Task: estimate the rVV10 result for Bi3ScSe4Te2 (space group Cm, No. 8).
Answer: formation energy per atom -0.59 eV atom⁻¹

Q: What does GGA-PBEsol give for Cu2Sb2Sn (space group R-3m, No. 166)?
A: The density of electronic states g(E) within roughly 0.2 eV on either side of the Fermi level is 0.481 states/eV per atom.

Q: What does HSE06+D3(BJ) give for Ti2Sn3S10 (space group P-3m1)?
A: The lowest zone-center optical phonon frequency (negative if imaginary) is 19.62 cm^-1.

Task: estimate the r2SCAN meta-GGA result for Nb5W (space group C2/m, No. 12).
Answer: density of electronic states g(E) within roughly 0.2 eV on either side of the Fermi level 1.155 states/eV per atom

Task: estimate the EV93 result for AsGa2O8Ta (space group Cmmm, No. 65) (-2.4% isotropic strain within the (010) plane).
Answer: orientationally averaged electronic relative permittivity ε_r,∞ 4.459 and long-wavelength refractive index n_∞ averaged over polarisation directions 2.112

Q: What does MACE-MPA-0 (machine-learned potential) give for Pd5Pt (space group P4/mmm, No. 123)?
A: The lowest zone-center optical phonon frequency (negative if imaginary) is 62.06 cm^-1.

Task: estimate the DFT-LDA result for Ag2PbS2Se2Si (space group Fmm2, No. 42) (remark: doubtful: it includes the strain energy of another functional's geometry).
Answer: formation energy per atom -0.35 eV atom⁻¹

Q: What does PET-OMat-S (machine-learned potential) give for B4TiY (space group Pmmm, No. 47) (superlattice period 1 + 1)?
A: The bulk elastic modulus is 186 GPa.